| Compound | Space group | Theory | Atomic volume [Å³ per atom] |
|---|---|---|---|
| CdCuCl4 | I-4 | MACE-MPA-0 (machine-learned potential) | 31.3 |